| Compound | Symmetry | Method | HISS-predicted energy gap [eV] | Theoretical difference between the lowest direct and fundamental band gaps (E_dir − Eg) in HISS [eV] |
|---|---|---|---|---|
| K3Br2Cl | P-3m1 | HISS | 6.26 | 0.00 |